First-principles data

Calculations on CaIn2SbP in P63mc with DFT (PBE) yield a theoretical band gap of 0.00 eV.
With LDA (VWN), we obtain for Ti₆GaSb in P6̄m2, No. 187 (at 10 GPa) a theoretical band gap of 0.00 eV.
With SCAN, we obtain for InGa₂Al₂P₅ in R3m, No. 160 (-3% biaxial strain in the (11-20) plane) a theoretical band gap of 0.92 eV.
With HSE03, we obtain for marcasite-type RuAs2 in Pnnm a theoretical band gap of 0.88 eV. Measurements on it find an optical gap of 0.8 eV (300 K, direct, approximate).